crystal	symmetry	theory	remark	magnetic moment [μB/atom]
Bi4B18SeS17	P1	r2SCAN+rVV10	-	0.00
TlPd2O3	R-3m	DFT-r2SCAN	-	0.00
Sr5Ga3TiNb3O18	P3	DFT-r2SCAN	-	0.00
Sc₆Mn₃Ni₇Ga₂	#12	DFT-r2SCAN	the magnetic order is undecided	0.00
α-Al2O3	R-3c	DFT-r2SCAN	-	0.00
CrNbVO6	P42nm	r2SCAN+U	-	0.44
Cu₂CoSbO₅	#2	r2SCAN+U+rVV10	-	0.11
Sc₂Ir₅GaB₂	#127	DFT-r2SCAN	-	0.00